[PBEsol] SnSi13 in Cm, neutral Si interstitial, 42-atom cell, Sn-rich: formation energy = 2.3 eV